Tl2Mg2(SO4)3 (P213) by hybrid DFT (HSE06) -> electronic permittivity 2.79, lowest optical vibration at Γ 35 cm⁻¹, highest vibration at Γ, with the longitudinal shift 1251 cm⁻¹
CdIn (P4/mmm) by r²SCAN+rVV10 -> plasma frequency along a 10.95 eV, plasma frequency along b 10.95 eV, plasma frequency along c 9.83 eV, highest plasma frequency of any direction 10.95 eV
GaSe3 (P-1), temperature: 300 by Boltzmann equation in r²SCAN+rVV10 (remark: relaxed again to a c axis 7% shorter than its try's) -> mean lattice thermal conductivity at 300 K by the Boltzmann equation in r2SCAN 0.98 W/(m K), lattice thermal conductivity in its worst direction at 300 K by the Boltzmann equation in r2SCAN 0.29 W/(m K), ratio of the best direction's lattice thermal conductivity to the worst's at 300 K by the Boltzmann equation in r2SCAN 5.25, mean width of the phonons, as a share of their frequency, at 300 K by the Boltzmann equation in r2SCAN 2.10 %, share of the lattice thermal conductivity that is tunnelling between modes at 300 K by the Boltzmann equation in r2SCAN 8.76 %
Ba₄Mg₂B₃C₉O₁₅N₉ (P1) by hybrid DFT (HSE06) -> calculated least direct gap 5.81 eV, calculated band gap with spin-orbit coupling 5.81 eV, density 3.78 g/cm³, energy above competing phases 25 meV/atom
Ga2GeO5 (C2/m) by DFT (r2SCAN) -> density 5.23 g/cm³, energy above competing phases 30 meV/atom; vs measured: Ga2GeO5 (Pnnm): density = 4.98 g/cm³
tetradymite-type Bi₂TeSe₂ by r²SCAN+rVV10 -> net magnetic moment 0.00 μB/atom
InHf₆N₄ (R3̄m) by DFT (r2SCAN) -> resistivity at 300 K of a square wire 8 nm wide in r2SCAN 60.3 μΩ cm
La₅NdAl₆O₁₈ (P321) by DFT (r2SCAN) -> shear modulus 115 GPa, Young's modulus 291 GPa